## FeSeS [Pmn21]
r2SCAN results
dNN(Fe–S): 2.23 angstrom
dNN(Fe–Se): 2.35 angstrom

## P1 S2 Se1 Tl1 [Immm]
r2SCAN+rVV10 results
dNN(P–S): 1.98 angstrom
dNN(P–Se): 2.30 angstrom
dNN(Tl–S): 3.34 angstrom

## La2IrGa3 [Cm]
r2SCAN results
dNN(Ir–Ga): 2.52 angstrom
Ga–Ga nearest-neighbor distance: 2.58 angstrom
dNN(La–Ir): 3.10 angstrom
dNN(La–Ga): 3.15 angstrom

## CaPd5P2 [Immm]
r2SCAN results
dNN(Pd–P): 2.29 angstrom
dNN(Ca–P): 3.11 angstrom

## intermetallic Hf4MoAl3 [P4/mmm]
r2SCAN results
dNN(Hf–Mo): 2.87 angstrom
dNN(Hf–Al): 2.88 angstrom

## potassium silver molybdenum oxide (K3AgMo2O8) [P-3m1]
r2SCAN results
dNN(Mo–O): 1.76 angstrom
dNN(Ag–O): 2.42 angstrom
dNN(K–O): 2.54 angstrom

## B1 Ge2 V6 [P-62m]
r2SCAN results
dNN(V–B): 2.20 angstrom
dNN(V–Ge): 2.56 angstrom

## cesium lead manganese chloride (CsPbMn2Cl8) [P-3]
r2SCAN+U+rVV10 results
dNN(Mn–Cl): 2.28 angstrom
dNN(Pb–Cl): 2.74 angstrom
dNN(Cs–Cl): 3.75 angstrom

## cesium lithium vanadium fluoride (Cs2LiVF6) [C2/m]
r2SCAN+U results
dNN(V–F): 1.93 angstrom
dNN(Li–F): 2.01 angstrom
dNN(Cs–F): 3.13 angstrom

## Na2BiSbS4 [P2/m]
r2SCAN results
dNN(Sb–S): 2.78 angstrom
dNN(Bi–S): 2.83 angstrom
dNN(Na–S): 2.89 angstrom

## Be1 Ge1 Li2 S4 [I-4]
r2SCAN results
dNN(Be–S): 2.12 angstrom
dNN(Ge–S): 2.23 angstrom
dNN(Li–S): 2.42 angstrom

## vanadium chromium phosphide (VCrP2) [Pmc21]
r2SCAN results
dNN(V–P): 2.37 angstrom
dNN(Cr–P): 2.41 angstrom

## intermetallic Li7Pb2 [P-3m1]
r2SCAN results
Li–Li nearest-neighbor distance: 2.75 angstrom
dNN(Li–Pb): 2.82 angstrom

## intermetallic Ba2Sr3In4 [P-3m1]
r2SCAN results
In–In nearest-neighbor distance: 2.95 angstrom
dNN(Sr–In): 3.41 angstrom
dNN(Ba–In): 3.48 angstrom

## cadmium iron iodide (CdFe2I8) [C2/m]
r2SCAN+U+rVV10 results
dNN(Fe–I): 2.51 angstrom
dNN(Cd–I): 2.98 angstrom

## Ta2VFe [P4/mmm]
r2SCAN results
dNN(Ta–Fe): 2.66 angstrom
dNN(Ta–V): 2.72 angstrom

## scandium palladium silicide (Sc2Pd2Si) [C2/c]
r2SCAN results
dNN(Pd–Si): 2.50 angstrom
dNN(Sc–Pd): 2.75 angstrom

## C3H5F6FeN4O3P [P-1]
r2SCAN+rVV10 results
dNN(C–H): 1.09 angstrom
dNN(O–N): 1.14 angstrom
dNN(C–N): 1.15 angstrom
dNN(P–F): 1.62 angstrom
dNN(Fe–N): 1.66 angstrom

## C10H11ClN2O2S [P-1]
r2SCAN+rVV10 results
dNN(C–Cl): 1.74 angstrom

## rhodium iridium boride (Rh5IrB4) [C2/m]
r2SCAN results
dNN(Rh–B): 2.04 angstrom
dNN(Ir–B): 2.22 angstrom

## potassium lithium neptunium sulfide (K2LiNpS4) [P2/m]
r2SCAN results
dNN(Np–S): 2.51 angstrom
dNN(Li–S): 2.68 angstrom
dNN(K–S): 3.10 angstrom

## ScZrAl2 [P4/mmm]
r2SCAN results
dNN(Zr–Al): 2.99 angstrom
dNN(Sc–Al): 3.01 angstrom

## intermetallic CuGa5 [I4/mcm]
r2SCAN results
dNN(Cu–Ga): 2.49 angstrom

## intermetallic La2Ag3ZnIn4 [P-4m2]
r2SCAN results
dNN(Ag–In): 2.66 angstrom
dNN(Zn–In): 2.73 angstrom
dNN(La–In): 3.49 angstrom

## indium aluminum fluoride (In3Al2F9) [R-3c]
r2SCAN results
dNN(Al–F): 1.75 angstrom
dNN(In–F): 2.57 angstrom

## silver zinc indium antimonide (Ag7Zn2InSb2) [Cmmm]
r2SCAN results
Ag–Ag nearest-neighbor distance: 2.75 angstrom
dNN(Ag–Zn): 2.75 angstrom
dNN(Ag–Sb): 2.83 angstrom
dNN(Ag–In): 2.94 angstrom

## Br1 F2 I1 Sr2 [P4mm]
r2SCAN+rVV10 results
dNN(Sr–F): 2.47 angstrom
dNN(Sr–Br): 3.20 angstrom
dNN(Sr–I): 3.40 angstrom

## W5NiIr6 [Immm]
r2SCAN results
dNN(W–Ir): 2.70 angstrom
dNN(Ni–Ir): 2.71 angstrom

## barium bismuth sulfide (BaBi2S4) [P-6]
r2SCAN+rVV10 results
dNN(Bi–S): 2.55 angstrom
dNN(Ba–S): 3.17 angstrom

## SrNi6In6 [Immm]
r2SCAN results
Ni–Ni nearest-neighbor distance: 2.65 angstrom
dNN(Ni–In): 2.68 angstrom
dNN(Sr–In): 2.99 angstrom

## intermetallic MgCu5Ga2 [P4/mmm]
r2SCAN results
Cu–Cu nearest-neighbor distance: 2.51 angstrom
dNN(Cu–Ga): 2.51 angstrom
dNN(Mg–Cu): 2.62 angstrom

## Co2 P1 Si1 [P21/c]
r2SCAN results
dNN(Co–P): 2.18 angstrom
dNN(Co–Si): 2.25 angstrom